Within DFT (r2SCAN), Cd₅SSe₅Zn (space group R3, No. 146) is found to have a ρ_calc of 5.372 g/cm^3, a mean nearest-neighbor separation of 2.526 Å, a cell length a of 7.367 Å, a c-axis lattice parameter of 20.80 Å and an average nearest-neighbor distance at the 4-coordinate Zn site of 2.466 Å.
Within DFT (r2SCAN), Hf2Ti3ZrN6 (space group P-3m1) is found to have a ρ_calc of 8.765 g/cm^3, a mean nearest-neighbor separation of 2.182 Å, a cell length a of 3.123 Å, a c-axis lattice parameter of 15.16 Å and an average nearest-neighbor distance at the 6-coordinate Zr site of 2.261 Å.
Within DFT (r2SCAN), CuGeP₂ (space group I4̄2d, No. 122) is found to have a ρ_calc of 4.427 g/cm^3, a mean nearest-neighbor separation of 2.272 Å, a cell length a of 5.324 Å, a c-axis lattice parameter of 10.49 Å and an average nearest-neighbor distance at the 4-coordinate Cu site of 2.249 Å.
Within DFT (r2SCAN), Al₄Nb₃Ti (space group Pm, No. 6) is found to have a ρ_calc of 5.442 g/cm^3, a mean nearest-neighbor separation of 2.739 Å, a cell length a of 5.237 Å, a b of 4.607 Å, a c-axis lattice parameter of 5.496 Å and a conventional unit cell angle β of 90.09 °.
Within DFT (r2SCAN), BaO₂ (space group C2/m, No. 12) is found to have a ρ_calc of 5.651 g/cm^3, a cell length a of 7.845 Å, a b of 3.809 Å, a conventional unit cell angle β of 119.0 ° and an average nearest-neighbor distance at the 8-coordinate Ba site of 2.767 Å. As measured, BaO2 (tetragonal, I4/mmm) has a density of 5.43 g/cm³.
CrF6 (space group R-3) (at 1 GPa) was studied in r2SCAN+rVV10, where its ρ_calc equals 3.436 g/cm^3, its mean nearest-neighbor separation equals 1.725 Å, its minimum distance from Cr to its nearest neighbors equals 1.725 Å and its distance from chromium to the furthest atom in its first coordination sphere equals 1.725 Å.
Within DFT (r2SCAN), NbMo2Cu (space group P4/mmm) is found to have a ρ_calc of 9.517 g/cm^3, a mean nearest-neighbor separation of 2.687 Å, a cell length a of 3.799 Å, a c-axis lattice parameter of 4.211 Å and an average nearest-neighbor distance at the 12-coordinate Mo site of 2.786 Å.
Mg3STe2 (space group Imm2) was studied in DFT (r2SCAN), where its ρ_calc equals 3.366 g/cm^3, its mean nearest-neighbor separation equals 2.576 Å, its cell length a equals 4.380 Å, its b equals 13.19 Å, its c-axis lattice parameter equals 6.152 Å and its average nearest-neighbor distance at the 4-coordinate Mg site equals 2.687 Å.